Computed values

Crystal, Symmetry, System, Theory, Remark, "On-site force constant (stiffest axis, with all other atoms held) [eV/Å²]", "On-site force constant (middle axis, with all other atoms held) [eV/Å²]", "On-site force constant (softest axis, with all other atoms held) [eV/Å²]"
4H-SiC, P63mc, "N on C's site next to O on C's site, 4H polytype, charge +1, C1 symmetry, atom: the defect's O, with 3 Si as neighbours", r2SCAN, -, 18.9, 17.3, 6.51
m-hafnia, -, "(W(Hf) + C(O)) complex, charge 0, at a 3-fold site of O, C1 symmetry, atom: the defect's C, with 1 W, 2 Hf and 4 O as neighbours", r2SCAN, -, 52.3, 15.2, 5.76
diamond cubic Si, Fd-3m, "Bi on Si's site next to interstitial Si, charge -1, Cs symmetry, atom: the defect's Si, with 4 Si and 1 Bi as neighbours", r2SCAN, further local modes may be missing, 15.3, 10.5, 7.70